With r2SCAN meta-GGA, we obtain for Mn4NiIr2Ga (I-4m2) a density of 11.35 g/cm3, a signed distance to the hull of all other phases (positive above) of 27 meV/atom, a cohesive energy (E_coh) of 4.72 eV atom⁻¹ and a DOS at E_F of 0.42 per eV per atom.

With r2SCAN meta-GGA, we obtain for AuGaHfO3 (P2_1/c) a density of 10.45 g/cm3, a signed distance to the hull of all other phases (positive above) of 63 meV/atom, a cohesive energy (E_coh) of 5.97 eV atom⁻¹ and a DOS at E_F of 0.03 per eV per atom.

With r2SCAN meta-GGA, we obtain for Ca3SiSe5 (P2_1/m) a density of 3.57 g/cm3, a signed distance to the hull of all other phases (positive above) of 60 meV/atom and a cohesive energy (E_coh) of 4.28 eV atom⁻¹.

With r2SCAN meta-GGA, we obtain for WMo3N6 (P2_1/m) a density of 9.75 g/cm3, a signed distance to the hull of all other phases (positive above) of 144 meV/atom, a cohesive energy (E_coh) of 5.75 eV atom⁻¹ and a DOS at E_F of 0.23 per eV per atom.

With r2SCAN meta-GGA, we obtain for RbTiCdAs2 (P4222) a density of 4.72 g/cm3, a signed distance to the hull of all other phases (positive above) of 58 meV/atom, a cohesive energy (E_coh) of 3.14 eV atom⁻¹ and a DOS at E_F of 0.04 per eV per atom.

With r²SCAN+rVV10, we obtain for CuNbO3(CO2) (P-3) a density of 3.92 g/cm3, a signed distance to the hull of all other phases (positive above) of 104 meV/atom and a cohesive energy (E_coh) of 5.92 eV atom⁻¹.

With r²SCAN+U+rVV10, we obtain for ZnSb3O5F (Cc) a density of 5.85 g/cm3.

With r²SCAN+rVV10, we obtain for Y2PtP2S (Pmm2) (no spin) a density of 6.65 g/cm3, a cohesive energy (E_coh) of 5.72 eV atom⁻¹ and a DOS at E_F of 0.292 per eV per atom.

With r2SCAN meta-GGA, we obtain for La5Ir3 (R-3m) a density of 8.57 g/cm3, a cohesive energy (E_coh) of 5.83 eV atom⁻¹ and a DOS at E_F of 0.612 per eV per atom.

With r2SCAN meta-GGA, we obtain for CaAuOF (R3m) a density of 6.53 g/cm3, a signed distance to the hull of all other phases (positive above) of 260 meV/atom and a cohesive energy (E_coh) of 4.53 eV atom⁻¹.

Calculations on AlOBr (Pca2_1) with rev-vdW-DF2 yield a density of 3.35 g/cm3 and a signed distance to the hull of all other phases (positive above) of 27 meV/atom.

With DFT (PBEsol), we obtain for GaTaO4 (I4_1/a) a density of 8.77 g/cm3 and a signed distance to the hull of all other phases (positive above) of 12 meV/atom.

Calculations on Nb2HgZn2Al2Si2 (Cmcm) with r2SCAN meta-GGA yield a density of 7.08 g/cm3, a cohesive energy (E_coh) of 3.96 eV atom⁻¹ and a DOS at E_F of 0.19 per eV per atom.

With r²SCAN+U, we obtain for Mn5Fe2O8 (P1) a density of 5.19 g/cm3 and a signed distance to the hull of all other phases (positive above) of 68 meV/atom.

Calculations on Mg5Se3S2 (Cmc2_1) with r²SCAN+rVV10 yield a density of 2.86 g/cm3, a signed distance to the hull of all other phases (positive above) of 35 meV/atom and a cohesive energy (E_coh) of 3.86 eV atom⁻¹.

Calculations on Sn(SeO3)2 (P-3) with r²SCAN+U+rVV10 yield a density of 4.77 g/cm3. As measured, Sn(SeO3)2 (α, cubic, Pa-3) has a density of 4.534 g/cm³ (single crystal, calculated from X-ray cell).